Computed values

When TiN (space group Fm-3m, cubic) (stretched along [100] with all other stress components relaxed to a constant 8 GPa hydrostatic pressure, stress and strain in excess of their hydrostatic values) is calculated with r2SCAN (remark: past the first instability in r2SCAN), the ΔV/V_0 at 10% tensile strain is 6.9 %, the ΔV/V_0 at 12.5% tensile strain is 8.6 %, the ΔV/V_0 at 15% tensile strain is 10.3 %, the ΔV/V_0 at 17.5% tensile strain is 11.9 % and the ΔV/V_0 at 20% tensile strain is 13.7 %. When an O atom (bonded to N; one of 2 alike) of gaseous nitric acid (HNO3) (molecule in isolation) is calculated with r2SCAN ΔSCF on r2SCAN+rVV10 geometries, the O 1s binding energy (referenced to the vacuum level, calibrated to one measured line) is 540.56 eV, the shift in O 1s core ionisation energy relative to oxygen attached to 2 H in H2O gas is 0.66 eV, the O 1s XPS shift due to initial-state effects, relative to O with 2 bonded H neighbors in H2O vapor is 1.95 eV and the screening term in ΔE_B(O 1s) relative to O bound to 2 H in H2O(g) is -1.29 eV. We ran r2SCAN+rVV10 on the reaction Si2H6(g) → Si2H5* + H* (dissociative adsorption) at two neighbouring atoms of a step's edge (bare Si and bare Si) on otherwise H-covered Si(001)-2×1 with unrebonded SB steps (4.73 nm² cell) (remark: its electronic state is in doubt) and found that its ZPE contribution to the surface reaction barrier E_a, referenced to the adsorbed reactant is -0.05 eV and its zero-point vibrational energy (ZPVE) correction to the TS energy, relative to the separated reactants is -0.02 eV. When the reaction Ta(NH)Cl4* → Ta(NH)Cl3* + Cl* on N-terminated ε-TaN(10-11) is calculated with harmonic transition-state theory on r2SCAN+rVV10//rev-vdW-DF2 (remark: the same calculation in rev-vdW-DF2 missed its lab check on barriers; the path may not begin at the reactant's pose), the base-10 logarithm of the per-site reverse rate constant in s⁻¹ at 300 °C and unit coverages is 0.3. We ran HSE06 on r2SCAN geometries on a Zn atom (bonded to 4 O; 3.46 Å from the defect) at an O vacancy (charge 0; the missing O was bonded to 2 Ga and 1 Zn; nearest metals Zn at 1.4 Å, Ga at 1.6 Å, Ga at 2.6 Å, Ga at 3.2 Å and Zn at 3.5 Å) in amorphous phase of InGaZnO4 (3 K/ps quench) (remark: such values missed their lab check; a learned potential made the glass) and found that its ⁶⁷Zn quadrupolar coupling constant C_Q is 13.0 MHz. When B on Ge's site in α-quartz GeO2 (space group P3121) (charge 0, spin 1/2, about C1 symmetry, nucleus: Ge with 4 O at 1.73 to 1.78 Å, 1.78 Å from the atom with the most spin) is calculated with r2SCAN on HSE06 geometries (remark: the sign means little, as η is near 1), the e²qQ/h of ⁷³Ge is 5.70 MHz. When AlMe2(OiPr) adsorbed on bare bixbyite Y2O3(111) (coverage 0.52 per nm², intact) is calculated with r2SCAN+rVV10, the adsorbate charge state from Bader charge analysis (net charge, electron gain negative) is -0.01 e and the adsorption-induced change in vacuum level, ΔE_vac is 0.03 eV. We ran r2SCAN+rVV10 on zinc-doped cubic rocksalt Al0.75Sc0.25N (12.5% of cation sites) with a compensating nitrogen deficiency of 4.17% of the N sites (σ = 0, single SQS configuration, Al30Sc12Zn6N46) and found that its effective number of nearest neighbors of Al is 5.6, its mean bond length around Al is 2.046 Å, its effective number of nearest neighbors of Sc is 5.8, its mean bond length around Sc is 2.165 Å, its effective number of nearest neighbors of Zn is 5.0 and its mean bond length around Zn is 2.119 Å. We ran PBE0-D3(BJ)//ωB97X-D3(BJ) on the B(GeH3)Cl + Cl⁺ + 2e⁻ channel in the electron ionization of gas-phase B(GeH3)Cl2 (remark: not checked against measurements) and found that its thermodynamic threshold (T = 0 K) is 18.01 eV. When N-doped monoclinic Hf0.5Zr0.5O2 (P21/c) with N on 9.38% of anion sites and charge-compensating vacancies on 4.69% of O sites (σ = 0, single SQS configuration, Hf16Zr16O55N6) is calculated with r2SCAN+rVV10, the ε_r^S (static, mean) is 18.7, the minimum principal value of the static relative permittivity tensor at fixed strain is 16.1, the intermediate principal low-frequency dielectric constant at constant strain, ionic plus electronic is 19.5 and the largest principal static ε_r at constant strain is 20.5. We ran rev-vdW-DF2//r2SCAN+rVV10 on the reaction AsH3(g) → AsH2* + H* (dissociative adsorption; AsH2 goes to the Ge atom and H to the Si atom) at the two atoms of one dimer (bare Si and bare Ge) on clean (2×1)-reconstructed Si0.5Ge0.5(001) under −2.0% epitaxial strain, matched to Si (2.36 nm² supercell) (remark: r2SCAN+rVV10 missed its lab check on barriers; a higher saddle may lie on the way; one random arrangement of the alloy; the adsorbed state is at another site) and found that its forward reaction barrier from the adsorbed state is 1.09 eV. We ran transition-state theory with Eckart tunneling on ωB97M-V//ωB97X-D3(BJ) on the gas-phase reaction Hf(CH3)2Cp2 + SiH(OSiH3)3 → HfH(CH3)Cp2 + Si(CH3)(OSiH3)3 (second reactant: a molecular model of a hydride; surface modeled: silica) (remark: not checked against measurements) and found that its log10(k_∞/cm³ molecule⁻¹ s⁻¹) at 100 °C is -27.4, its log10(k_∞/cm³ molecule⁻¹ s⁻¹) at 200 °C is -25.3, its log10(k_∞/cm³ molecule⁻¹ s⁻¹) at 300 °C is -24.0 and its log10(k_∞/cm³ molecule⁻¹ s⁻¹) at 400 °C is -23.0. When aluminum and tantalum co-doped tetragonal-phase Hf0.5Zr0.5O2 (P42/nmc), at 6.25% and 6.25% of cation sites, respectively (σ = 0, single SQS configuration, Hf14Zr14Al2Ta2O64) is calculated with r2SCAN+rVV10 (remark: not checked against measurements; the tetragonal cell is distorted, and is tetragonal only on average), the shortest pseudocubic lattice parameter is 5.042 Å, the intermediate pseudocubic lattice parameter is 5.060 Å and the length of the longest pseudocubic cell edge is 5.229 Å. We ran ωB97M-V//ωB97X-D3(BJ) on gaseous Zr(OEt)⁻ (anion of: ethoxozirconium) and found that its ground-state spin multiplicity (2S + 1) is 3. We ran ωB97M-V//ωB97X-D3(BJ) on the gas-phase dissociation CoBr(CO)3⁻ → Co(CO)3 + Br⁻ (remark: not checked against measurements) and found that its D(0 K) is 1.58 eV. When bis(cyclopentadienyl)ruthenium adsorbed on a full inhibitor layer of butylphosphonic acid (bound by BuPO3H2 + OH* → PC4H10O3* + H2O; 3.4 per nm²) on amorphous SiO2 with 4.1 OH per nm² (1.45 nm² cell) is calculated with optB88-vdW//r2SCAN+rVV10 (remark: not checked against measurements; one patch of a glass that a learned potential made; the slab has a lower form), the molecular adsorption energy (negative if bound) is -1.03 eV.